r²SCANh gives barium magnesium selenide (BaMgSe₂) (R-3m) an atomic volume of 27.8 Å^3/atom.
r²SCAN+U+rVV10 predicts that MnVI5 (P-1) has an atomic volume of 34.8 Å^3/atom.
DFT-r2SCAN predicts that PaCuPO (P4/nmm) has a maximum local magnetic moment of 0.62 Bohr magnetons, a saturation magnetic polarisation Js of 0.17 T, a magnitude of the spin polarization at the Fermi level of 78 % and an E(lowest non-FM order) − E(FM) of 25 meV per magnetic atom.
DFT-r2SCAN gives Hf3W3In2 (P4/mmm) an E_f of -0.08 eV atom⁻¹.